Q: What does GGA-PBEsol give for diffusion of the pair of substitutional As and a vacancy on Si sites along the (211) twin boundary in C11b MoSi2 (remark: not checked against measurements)?
A: The E_seg relative to the same defect in bulk MoSi2 (negative = bound) is -0.84 eV.

Task: estimate the ωB97X-D3(BJ) result for the transition state of the gas-phase protolysis Ru(C2H5)Cp(CO)2 + HBr → RuCpBr(CO)2 + C2H6 (singlet path, step 2 of 2).
Answer: imaginary frequency magnitude 79 1/cm, Ru···H separation in the additional bonding contact between the reactants 1.98 angstrom, Mayer bond order (MBO) of the additional Ru–H bond linking the reactants 0.16, C···Br separation in the additional bonding contact between the reactants 2.68 angstrom, Mayer bond order (MBO) of the additional C–Br bond linking the reactants 0.22 and Hirshfeld partial charge summed over the first reactant's atoms 0.49 e

Task: estimate the harmonic transition-state theory on RPBE//rev-vdW-DF2 result for the reaction W(CO)4* → W(CO)3* + CO* on W(110) (remark: a ligand is bound by another atom than usual).
Answer: log10(kf/s⁻¹) at 200 °C 7.6, log10(kf/s⁻¹) at 300 °C 8.7 and log10(kf/s⁻¹) at 400 °C 9.6

Q: What does binary-encounter-Bethe (BEB) theory on G0W0 levels//ωB97X-D3(BJ) give for gaseous InH(OtBu) (name: (tert-butoxo)hydridoindium) (remark: not checked against measurements)?
A: The electron impact energy at maximum σ_ion is 76 eV.

Q: What does collision theory for hard spheres 5 Å across give for the vapor-phase conversion of WHCl5 and AlH3 into WH2Cl4 and AlH2Cl by exchange of ligands (remark: not checked against measurements; no saddle was found, and the real rate may be far lower; the pair may lose H2 instead)?
A: The base-10 logarithm of an upper limit to the limiting high-pressure rate constant k∞ in cm³ molecule⁻¹ s⁻¹ at 100 °C is -9.4, the base-10 logarithm of an upper limit to the limiting high-pressure rate constant k∞ in cm³ molecule⁻¹ s⁻¹ at 200 °C is -9.3, the base-10 logarithm of an upper limit to the limiting high-pressure rate constant k∞ in cm³ molecule⁻¹ s⁻¹ at 300 °C is -9.3 and the base-10 logarithm of an upper limit to the limiting high-pressure rate constant k∞ in cm³ molecule⁻¹ s⁻¹ at 400 °C is -9.2.

Task: estimate the r2SCAN ΔSCF on r2SCAN+rVV10 geometries result for a C atom (bonded to 2 F, and to 2 Cu of the surface) of intact adsorbed CF2 on bare Cu(111) surface (adsorbed at a surface density of 1.14 × 10¹⁴ per cm²) (remark: its lab check passed, but had no case like this).
Answer: EB(C 1s) (EF = 0, calibrated to one experimental line) 286.33 eV

Q: What does RPBE ΔSCF on r2SCAN+rVV10 geometries give for an O atom (bonded to C and Si) of intact adsorbed (3-aminopropyl)triethoxysilane on Ru(0001), with a quarter layer of O in hcp hollows (2×2) (coverage 0.57 per nm²) (remark: not checked against measurements; the hole is probably overscreened in this small cell)?
A: The core-level O 1s binding-energy shift (relative to O bonded to C and Si in gaseous APTES, after adding the adsorbate-free surface's work function) is 0.55 eV.

Q: What does HISS give for single hydrogen atom at an oxygen vacancy site in a-SnO2 (EF at the CBM, chemical potentials referenced to ½O2 and ½H2) (remark: a learned potential made the glass; not checked against measurements; some of its traps are shallow in r2SCAN, and may ionise in a larger cell; at some sites another trap is over 1 eV lower)?
A: The std. dev. of formation energy over sites, q = -1 is 0.96 eV.

Q: What does HISS give for Si interstitial defect near the interface between SiO2 and the underlying Si3N4 (2.3 Å from interface 1 on the a-Si3N4 side, q = +2: 2 N neighbours, q = -2: 1 N + 3 Si neighbours) (remark: one site in one model; its rebonding leaves an atom further out short of a bond; the same calculation in HSE06 missed its lab check)?
A: The E(+1/0) − EV, with EV of amorphous Si3N4 is 3.02 eV.

Q: What does harmonic transition-state theory on RPBE//rev-vdW-DF2 give for the reaction Si2H6* → 2 SiH3* on Si-terminated TaSi2(10-12) precovered with 6.5 I per nm² (1.53 nm² cell) (remark: the surface itself rearranges; the layer rearranges into a higher form than its reference, and a lower one may exist; the search may have missed a lower arrangement of the layer; any barrier to entering the layer is left out; no saddle, and the path may rise further)?
A: The decadic logarithm of the reactive sticking coefficient at 300 °C in the absence of blocking by the layer is -31.8.

Task: estimate the r²SCAN result for boron hopping between interstitial positions in ZrSi2 (zirconium silicide) (space group Cmcm) (at the rate-limiting saddle point for three-dimensional migration, B adjacent to 3 Si and 3 Zr, while at equilibrium B replaces one Si and pushes it off its site).
Answer: B Bader charge -1.88 e and V_Bader(B) 12.3 Å^3

Q: What does r2SCAN+rVV10 give for the band of the symmetric C-H stretch of CH2 bonded to C and Mo (one mode per cell) at the reacting site after the step O-MoCl4* + BEt3 → O-MoEtCl3* + BEt2Cl (earlier: MoCl5 binds at O-H and loses Cl as HCl) on SiO2(101) (α-cristobalite, 4.9 single silanols/nm²) (slab model with a cell area of 1.6 nm²) (remark: such values missed their lab check in r2SCAN+rVV10; the product may have lower forms)?
A: The harmonic vibrational wavenumber ν̃ is 3083 1/cm, the fundamental frequency in the Morse oscillator model is 2955 1/cm and the harmonic wavenumber with deuterium substituted for hydrogen is 2235 1/cm.

Task: estimate the r²SCAN result for the N_O-Zr_Sc complex in cubic Sc2O3 (charge -2, on the Sc site with 6 O at 2.08 to 2.16 Å, atom: Sc with 5 O at 2.09 to 2.18 Å and 1 N at 2.10 Å, 2.1 Å from the defect).
Answer: ground-state Bader charge of Sc 2.02 e

Q: What does HSE give for the C_Al-Zr_Al complex in alpha-Al2O3 (charge -1, spin 1/2, about C1 symmetry, nucleus: Zr with 7 O at 1.91 to 2.82 Å and 1 C at 2.24 Å, part of the defect, 2.24 Å from the atom with the most spin) (remark: this charge is never the stable one; the isotropic part is numerically unsure by about 3 MHz; the isotropic part lacks core polarization)?
A: The smallest-magnitude principal value of the ⁹¹Zr hyperfine tensor is -10.7 MHz, the ⁹¹Zr hyperfine interaction tensor eigenvalue of second-largest magnitude is -13.0 MHz and the A(⁹¹Zr) principal value (largest in magnitude) is -35.5 MHz.

Task: estimate the HSE06 ΔSCF on r2SCAN+rVV10 geometries result for an O atom (bonded to 2 O) of intact adsorbed O3 on clean GaN(10-10) surface (adsorbed at a surface density of 1.01 × 10¹⁴ per cm²) (remark: not checked against measurements; at best metastable, as a reacted form is lower; less sure, as electrons probably drifted into a level that the hole pulls down).
Answer: O 1s core-level shift relative to O bonded to 2 O in gas-phase O3 -9.06 eV

Task: estimate the r2SCAN+rVV10 on rescaled rev-vdW-DF2 geometries result for Si diffusion toward the bulk at the (100) face of Ni in its ferromagnetic state (1.8 Si nm⁻², incorporation from the most stable surface site into the most stable subsurface site (2.15–4.3 Å deep)) (remark: not checked against measurements; the saddle leads to a state with a displaced host atom).
Answer: overall ΔE‡ (no ZPE correction) 3.82 eV

Q: What does r²SCAN give for an O atom (bonded to 2 Ga and 1 Zn; 2.47 Å from the defect) at interstitial H (charge -1; as a hydroxyl; nearest metals Zn at 2.2 Å, Ga at 2.5 Å, Zn at 2.5 Å, Zn at 2.7 Å and Ga at 3.0 Å) in amorphous gallium zinc oxide with an atomic Ga:Zn ratio of 1:1 (remark: not checked against measurements; a learned potential made the glass; metals trap two of the electrons; without the cell's charged background, about 0.2 eV higher per unit of positive charge; with the core hole its sign may differ)?
A: The initial-state contribution to the O 1s binding energy shift from the average over O atoms in the defect-free film is -0.06 eV and the O 1s binding energy shift without final-state effects, relative to the same atom in the absence of the defect is -0.12 eV.

Task: estimate the r²SCAN result for Na segregant at the N-terminated Cu(111)/TiN(111) coincidence interface (A = 0.66 nm² per solute, coincidence lattice of 4:3 surface meshes, azimuthal rotation 30°, TiN strained by -2.4% and -2.4%) (remark: not checked against measurements; an idealized interface, with no sites tried inside the TiN; the two sides sheared, so it depends on the coverage).
Answer: free-surface segregation energy of a solute from a substitutional site in bulk Cu to the TiN fracture surface (negative if bound) -4.51 eV

Task: estimate the harmonic transition-state theory on RPBE//rev-vdW-DF2 result for the ligand dissociation step on Rh(100) (SiH2OC(CF3)(CHC(CF3)(O))* → hfac* + SiH2*) (hfac: hexafluoroacetylacetonate) (remark: the saddle is mainly another motion than the bond's breaking; a reactant or product has no intact minimum; further bonds break past the saddle).
Answer: log10(kf/s⁻¹) at 200 °C 12.4, log10(kf/s⁻¹) at 300 °C 12.4 and log10(kf/s⁻¹) at 400 °C 12.4

Task: estimate the DD-PBE0 on HSE06 geometries result for the Ga_Mg-Ga_Mg complex in MgO (magnesium oxide) (charge +1, spin 1/2, about C2v symmetry, nucleus: O with 1 Ga at 2.07 Å and 5 Mg at 2.09 to 2.13 Å, 2.07 Å from the atom with the most spin, mean of 2 alike) (remark: this charge is never the stable one).
Answer: a_iso(¹⁷O) -116 MHz, ¹⁷O dipolar hyperfine coupling T (A∥ = a_iso + 2T) -10.2 MHz, ¹⁷O NQCC -1.60 MHz and N↑ − N↓ in the atom's Voronoi cell 0.069 electrons

Task: estimate the ωB97X-D3(BJ) result for the transition state of the gas-phase protolysis Ti(OH)2F2 + H2O → Ti(OH)3F + HF (singlet path).
Answer: interatomic distance R(H-F) of the incipient bond 1.13 angstrom and forming-bond H-F Mayer BO 0.50

Task: estimate the r2SCAN with a full core hole result for an O atom (neighbours Zn at 1.95 Å (which has 4 O), Zn at 1.96 Å (4 O), Zn at 2.06 Å (4 O), Zn at 2.10 Å (4 O)) in amorphous indium zinc oxide with an atomic In:Zn ratio of 1:5 (defect-free, melt-quenched sample 2, broadened by 1 eV, energy scale aligned to the experimental peak of ZnO) (remark: such values missed their lab check; a learned potential made the glass).
Answer: oxygen K-edge XAS onset (0.25 Mb cross-section threshold) 532.10 eV, O K-edge XAS intensity-weighted average energy (IWAE, 528–548 eV) 538.37 eV, energy of the 1st of 4 peaks in the oxygen K-edge X-ray absorption spectrum 534.6 eV, O K-edge XAS peak position (peak 2 of 4) 536.9 eV, E_peak (O K-edge absorption, peak 3 of 4) 543.8 eV and O K-edge NEXAFS peak position (4th of 4) 546.7 eV

Q: What does r²SCAN give for an O atom (bonded to 3 In and 1 Ga; 3.09 Å from the defect) at an O vacancy (charge 0; the missing O was bonded to 1 In and 2 Ga; nearest metals Ga at 1.7 Å, In at 1.8 Å, Ga at 2.4 Å, Ga at 3.4 Å and Ga at 3.4 Å) in amorphous indium gallium oxide with an atomic In:Ga ratio of 1:2 (remark: not checked against measurements; a learned potential made the glass; it may ionize in a larger cell; with the core hole its sign may differ)?
A: The initial-state contribution to the O 1s binding energy shift from the average over O atoms in the defect-free film is 0.14 eV and the O 1s binding energy shift without final-state effects, relative to the same atom in the absence of the defect is -0.08 eV.

Task: estimate the r2SCAN+rVV10 result for a single Ag adatom on monolayer WS2 under 3% of biaxial tension (remark: this method missed its lab check on barriers).
Answer: Ed (hopping, easiest direction) 0.064 eV